Computed values

| Crystal | Symmetry | Case | Functional | Remark | Result |
|---|---|---|---|---|---|
| MoN | P6₃/mmc, No. 194 | - | revPBE | - | average DOS within approximately ±0.4 eV of the Fermi level 0.405 states/eV per atom |
| MoB | C2/c, No. 15 | - | GGA-PBEsol | - | average DOS within approximately ±0.4 eV of the Fermi level 0.432 states/eV per atom |
| Re₂C | P6₃/mmc, No. 194 | Ag_Re, 1 out of 16 | DFT-LDA | - | average DOS within approximately ±0.4 eV of the Fermi level 0.365 states/eV per atom |
| InMnO3 | P63/mmc | neutral O vacancy (4-fold site), 30-atom cell | r²SCAN | not the ground state | average DOS within approximately ±0.4 eV of the Fermi level 0.110 states/eV per atom; spin polarisation in the vicinity of the Fermi level 97.92 %; total spin moment per cell 24 Bohr magnetons; maximum spin magnetic moment on a single atom 4.060 Bohr magnetons |
| Ta₅NbN₆ | Cm, No. 8 | Zr_Ta (site 4 of 4), 1 out of 10 | GGA-PBE | - | average DOS within approximately ±0.4 eV of the Fermi level 0.094 states/eV per atom |
| rock-salt VC | Fm3̄m, No. 225 | - | GGA-PBEsol | - | average DOS within approximately ±0.4 eV of the Fermi level 0.547 states/eV per atom |
| PtNiGeSi | Pm, No. 6 | Ga_Pt (next to 2 Ge, 2 Ni, 2 Pt and 4 Si), 1 out of 8 | GGA-PBE | - | average DOS within approximately ±0.4 eV of the Fermi level 0.374 states/eV per atom |
| Si₂CGe | P4̄m2, No. 115 | P_C, 1 out of 8 | GFN1-xTB (tight binding) | - | average DOS within approximately ±0.4 eV of the Fermi level 0.078 states/eV per atom |